Calculated properties

- diamond (carbon), (110) slab, 5.0 Å thick hydrogen-passivated film: HSE06@PBE theoretical E$_{g}$^dir 3.187 eV; vs measured: bulk C (diamond, Fd-3m): smallest direct gap 7.2 eV (298 K)
- tetragonal C1 Si9 (I-4m2), phosphorus substitutional on silicon (site 1 of 5), 1/45 substitution: GFN1-xTB (tight binding) electronic DOS in a window of about ±0.4 eV centered on the Fermi energy 0.116 states/eV per atom
- orthorhombic Ge1 Hf2 O8 Si1 (Immm): DFT (PBEsol) volume per atom 10.6 Å³/atom
- cubic ordered Cd$_{0.25}$Hg$_{0.75}$Te (P-43m): PET-MAD-S 1.6 (machine-learned potential) Hill-averaged shear modulus G$_{H}$ 8.99 GPa, E$_{VRH}$ 25.02 GPa, energy of mixing ΔE$_{mix}$ (reference states: HgTe and CdTe, both in space group F-43m) 0.323 meV per atom, polycrystalline Poisson's ratio ν (Hill average) 0.391, aggregate compressional wave velocity V$_{P}$ 2.651 km s⁻¹, polycrystalline transverse sound velocity 1.120 km s⁻¹
- NiFe (C2/m), (100) surface, 16.4 Å film: DFT (PBE) surface formation energy 2.02 J/m^2
- orthorhombic Al2 La1 O6 Y1 (Imm2), neutral yttrium antisite on the lanthanum site, 60-atom simulation cell: HSE06+D3(BJ)-ATM theoretical width of the largest electronic gap close to E$_{F}$ 5.804 eV, theoretical gap between the highest occupied and lowest unoccupied levels 5.804 eV
- monoclinic Ca1 I6 Mg2 (C2/m): PBE+D3(BJ) lattice constant a 15.55 Å, lattice parameter b 4.215 Å, c lattice constant 10.07 Å, calculated density 4.425 g/cm^3, mean nearest-neighbour distance 2.939 Å, β angle of the conventional unit cell 104.8 degrees
- monoclinic Al1 In3 N6 Sc2(010) surface (C2/m), film thickness 14.3 Å: DFT (LDA) conduction band minimum below the vacuum level 3.64 eV
- Ge2TeS, sheet: DFT (PBE) mean nearest-neighbour distance 2.506 Å, vertical height h between the lowest and highest atoms 3.151 Å, lattice constant a 6.036 Å, lattice parameter b 9.077 Å, average distance between Te and its 3 nearest neighbours 2.833 Å, average distance between S and its 3 nearest neighbours 2.467 Å
- monoclinic Co3 Ni3 S4 Sn4 (Cm): DFT (PBEsol) formation enthalpy -0.45 eV per atom
- trigonal Cd1 Mg1 S4 Zn2(11-20) surface (P3m1), film thickness 7.8 Å: HSE06@PBE IP 6.87 eV
- orthorhombic ordered Sn$_{0.5}$Si$_{0.5}$O$_{2}$ (Pnc2): DFT (r2SCAN) (remark: doubtful: it includes the strain energy of another functional's geometry) energy of mixing ΔE$_{mix}$ (reference states: SnO$_{2}$ and SiO$_{2}$, both in space group Pbcn) 106.2 meV per atom
- cubic manganous sulfide(110) surface (Fm-3m), film thickness 6.8 Å: DFT (LDA) mean nearest-neighbour distance 2.300 Å, height difference between the highest and lowest nuclei in the film 5.002 Å, min. internuclear distance 2.261 Å
- orthorhombic Hf1 Si6 Ta2(001) surface (C222), film thickness 19.9 Å: SevenNet-0 (machine-learned potential) surface formation energy 1.56 J/m^2
- FeCo4 (I4/mmm): DFT (PBEsol) lowest optical phonon frequency at Γ (imaginary shown as negative) 118.6 cm-1
- orthorhombic platinum monosilicide(001) surface (Pnma), film thickness 5.9 Å: DFT (r2SCAN) electronic DOS in a window of about ±0.2 eV centered on the Fermi energy 0.495 states/eV per atom
- monoclinic ordered Sn$_{0.25}$Si$_{0.125}$Ge$_{0.625}$ (Cm): DFT (PBE) electronic DOS in a window of about ±0.4 eV centered on the Fermi energy 0.093 states/eV per atom, energy of mixing ΔE$_{mix}$ (reference states: SnSi$_{3}$ and SnGe$_{3}$, both in space group R3m) 4.652 meV per atom
- rhombohedral C1 Ge1 Si2 (R3m), neutral germanium antisite on the silicon site (next to 1 C), 28-atom simulation cell: GFN1-xTB (tight binding) electronic DOS in a window of about ±0.4 eV centered on the Fermi energy 0.139 states/eV per atom
- Ca1 H2 O2, nanosheet: DFT (r2SCAN) IP 5.23 eV
- calcium dibromide, neutral bromine vacancy in a sheet, 36-atom simulation cell: DFT (PBE) (remark: doubtful) conduction band minimum below the vacuum level 3.09 eV
- rhombohedral ordered Ga$_{0.2}$Al$_{0.8}$As (R3m): SevenNet-l3i5 (machine-learned potential) incompressibility 63 GPa
- monoclinic zirconium(IV) silicate (C2), gallium substitutional on silicon, 25% Ga substitution: DFT (r2SCAN) lattice constant a 10.08 Å, lattice parameter b 4.113 Å, c lattice constant 9.903 Å, average of the 4 shortest interatomic distances from the doping site 1.837 Å, ΔV/V (per-atom volumes) 4.811 %
- C14 zirconium dialuminide(10-10) surface (P6$_{3}$/mmc), film thickness 9.1 Å: EAM (force field) surface formation energy 1.16 J/m^2
- orthorhombic Ge1 Si4 Sn1 (Imm2), neutral silicon vacancy (next to 2 Si and 2 Sn), 30-atom cell, chemical potentials of the pure elements: revPBE (remark: doubtful: it includes the strain energy of another functional's geometry) E$_{f}$ 1.30 eV
- zinc-blende scandium(III) nitride(110) surface, film thickness 6.8 Å: DFT (PBE) IP 3.61 eV
- trigonal lanthanum sesquioxide (P-3m1), neutral oxygen vacancy (6-fold site), in-plane strain: -1% biaxial, plane: (0001), cell size: 30 atoms, μ_La at the La-rich limit: DFT (PBEsol) E$_{f}$ 0.62 eV
- rhombohedral Al2 C1 S1(11-20) surface (R3m), film thickness 5.2 Å: PBE0@PBE (remark: doubtful: the step to a band edge, which was taken from another method's bands, may not hold here) theoretical E$_{g}$ 1.56 eV
- MgZnO2, (110) film, about 8 Å thick ({100} on the underlying cubic axes), with Hg for the outermost Zn: DFT (PBEsol) E$_{vac}$ − E$_{F}$ 3.52 eV
- tetragonal lead(IV) fluoride (I4/mmm): r2SCAN+D3(BJ) (remark: doubtful) theoretical E$_{g}$^dir 2.733 eV
- orthorhombic ordered K$_{0.2}$Na$_{0.8}$Cl (Immm), neutral sodium vacancy (site 1 of 2), 30-atom simulation cell: PBE0 theoretical width of the largest electronic gap close to E$_{F}$ 6.336 eV, theoretical gap between the highest occupied and lowest unoccupied levels 0.000 eV, net spin magnetization integrated over the cell 1 Bohr magnetons, highest spin magnetic moment among all atomic sites 0.129 Bohr magnetons
- orthorhombic ordered Sc$_{0.5}$In$_{0.5}$N (Pmmn): DFT (PBEsol) formation enthalpy -0.95 eV per atom
- tetragonal aluminum orthotantalate(110) surface (I4$_{1}$md), film thickness 6.9 Å: PET-OMAD-S (machine-learned potential) surface formation energy 1.30 J/m^2